DFT results

When the band of the Ru-C stretch of CH bonded to two C and Ru (the higher in wavenumber of 2 such; 2 modes per cell) at the reacting site before the step O-H* + O-Ru(EtCp)* → (O)2Ru* + EtCpH (earlier: Ru(EtCp)(dmpd) binds at O-H and loses dmpd as Hdmpd; dmpd = 2,4-dimethylpentadienyl) on amorphous SiO2 with a surface OH density of 4.1 nm⁻² (1.5 nm² cell) is calculated with r²SCAN+rVV10 (remark: not checked against measurements; one small patch, and a learned potential made the glass; less sure, as it couples to atoms that were held), the surface-normal component of the infrared intensity per cell is 3.6 km/mol.
When the band of the symmetric C-H stretch of CH3 bonded to C (one mode per cell) at the reacting site after the step O-SiMe3* + ZnEt2 → O-ZnEt* + SiMe3Et (earlier: SiMe3(NMe2) binds at O-H and loses NMe2 as HNMe2) on hydroxylated α-Al2O3(0001), with 15.3 bridging OH per nm² (1.4 nm² cell) is calculated with PBEsol (remark: not checked against measurements; another conformer than in r2SCAN+rVV10; the product may have lower forms; rough, from few k-points), the infrared intensity per cell, sum of the two in-plane polarizations is 70 km/mol.
We ran PBEsol on the band of the In-O stretch of OH bonded to Ga and In (mixed with the bend of OH bonded to Ga and In; one mode per cell) at the reacting site before the step O-H* + O-AlCl2* → (O)2AlCl* + HCl (earlier: AlCl3 monomer binds at O-H and loses Cl as HCl) on amorphous InGaZnO4 with a surface OH density of 6.9 nm⁻² (1.2 nm² cell) (remark: not checked against measurements; one small patch, and a learned potential made the glass; other bonds also changed, which the equation doesn't show; less sure, as it couples to atoms that were held) and found that its surface-normal component of the infrared intensity per cell is 0.6 km/mol.
We ran PBEsol on the band of the O-H stretch of hydrogen-bonded OH bonded to two Hf (one mode per cell) at the reacting site before the step O-HfCl3* + H2O → O-HfCl2(OH)* + HCl (earlier: HfCl4 binds at O-H and loses Cl as HCl) on amorphous HfO2 with a surface OH density of 6.7 nm⁻² (1.2 nm² cell) (remark: not checked against measurements; one small patch, and a learned potential made the glass) and found that its surface-normal component of the infrared intensity per cell is 300 km/mol.
When the band of the bend of CH bonded to two C and Ru (mixed with the C-C stretch of CH bonded to two C and Ru; the 5th highest in wavenumber of 7 such; one mode per cell) at the reacting site after the step RuCp2 → Ru(C5H5)* + C5H5* on clean Ru(0001) surface (1.0 nm² cell) is calculated with r²SCAN+rVV10 (remark: not checked against measurements; the product may have lower forms), the surface-normal component of the infrared intensity per cell is 0.0 km/mol.
When the band of the O-H stretch of weakly hydrogen-bonded OH bonded to three Zn (one mode per cell) at the reacting site after the step O-H* + SiMe3(NMe2) → O-SiMe3* + HNMe2 on hydroxylated wurtzite ZnO(0001) (5.6 bridging OH/nm²) (1.1 nm² cell) is calculated with PBEsol (remark: not checked against measurements; the slab has an unscreened polarization field; the product may have lower forms), the surface-normal component of the infrared intensity per cell is 21 km/mol.
When the band of the C-O stretch of O bonded to C and two W (the higher in wavenumber of 2 such; one mode per cell) at the reacting site after the step Mo(CO)6 → Mo(CO)5* + CO* on clean W(110) surface (1.1 nm² cell) is calculated with r²SCAN+rVV10 (remark: not checked against measurements; the product may have lower forms), the surface-normal component of the infrared intensity per cell is 7.8 km/mol.
We ran r²SCAN+rVV10 on the band of the twist of NH2 bonded to Hf and Si (mixed with the wag of NH2 bonded to Hf and Si; rock of CH3 bonded to N; one mode per cell) at the reacting site after the step N-H* + Hf(NMe2)4 → N-Hf(NMe2)3* + HNMe2 on β-Si3N4(10-10) with 4.5 NH2/nm² and 4.5 NH/nm² (1.3 nm² cell) (remark: not checked against measurements; the product may have lower forms) and found that its surface-normal component of the infrared intensity per cell is 17 km/mol.
We ran r²SCAN+rVV10 on the band of the C-H stretch of CH3 bonded to C (one mode per cell) at the reacting site after the step Hf(NEtMe)4 → Hf(NEtMe)3* + NEtMe* on clean Ge(100)-p(2×2) with buckled dimers (1.3 nm² cell) (remark: not checked against measurements; the product may have lower forms) and found that its surface-normal component of the infrared intensity per cell is 8.6 km/mol.
When the band of the W-Cl stretch of Cl bonded to W (one mode per cell) at the reacting site after the step WCl5 → WCl4* + Cl* on clean Ir(111) surface (1.0 nm² cell) is calculated with rev-vdW-DF2 (remark: not checked against measurements; the product may have lower forms), the surface-normal component of the infrared intensity per cell is 19 km/mol.
We ran r²SCAN+rVV10 on the band of the B-H stretch of BH3 bonded to Si (the lower in wavenumber of 2 such; one mode per cell) at the reacting site after the step B2H6(g) → BH3* + BH3(g) (at two neighbouring top atoms (bare Si and bare Si)) on otherwise H-passivated (111) surface of Si (1.2 nm² cell) (remark: not checked against measurements; the product may have lower forms) and found that its surface-normal component of the infrared intensity per cell is 11 km/mol.
We ran rev-vdW-DF2 on the band of the bend of CH bonded to two C and Mo (the lower in wavenumber of 2 such; one mode per cell) at the reacting site after the step RuCp2 → Ru(C5H5)* + C5H5* on clean Mo(110) surface (1.1 nm² cell) (remark: not checked against measurements; the product may have lower forms) and found that its surface-normal component of the infrared intensity per cell is 2.0 km/mol.
When the band of the antisymmetric Si-C stretch of CH3 bonded to Si (one mode per cell) at the reacting site after the step SiMe3* → SiMe2* + Me* (earlier: SiMe3(NMe2) dissociates at its bond to NMe2) on clean Al(111) surface (1.1 nm² cell) is calculated with rev-vdW-DF2 (remark: not checked against measurements; the product may have lower forms), the surface-normal component of the infrared intensity per cell is 0.0 km/mol.